cubic ordered Mg$_{0.75}$Zn$_{0.25}$O (Pm$\bar{3}$m) was studied in LDA, where its bulk elastic modulus equals 182 GPa.
Within GFN1-xTB (tight binding), 3R-MoSe$_2$ (-1% equibiaxial strain in (0001)) (remark: doubtful: it relaxed to a cell whose proportions differ from the given one's by over 8%) is found to have a frequency of the lowest Γ-point optical mode (negative values denote imaginary frequencies) of 133.4 cm⁻¹.